WO2 in Pbcn, #60 by Boltzmann equation in r2SCAN -> relative coherence contribution to the lattice thermal conductivity at 300 K (BTE, r2SCAN) 1.08 %, mean fractional phonon linewidth at T = 300 K from r²SCAN Boltzmann transport calculations 0.85 %
Pb2Ta2CS2 in R-3m, #166 by vdW-DF3-opt2 -> average volume per atom 19.8 Å3/atom